crystal  symmetry  method  remark  formation energy referenced to the I-4 phases of CdZnSn₂As₄ and CdZnPb₂As₄ [meV atom⁻¹]
CdZnSnPbAs₄  I-4  LDA  doubtful: it includes the strain energy of another functional's geometry  3.083